| crystal | symmetry | method | energy of mixing ΔE_mix (reference states: BP and AlP, both in space group P63mc) [meV/atom] |
|---|---|---|---|
| orthorhombic AlB2P3 | Cmc21 | LDA | 141.7 |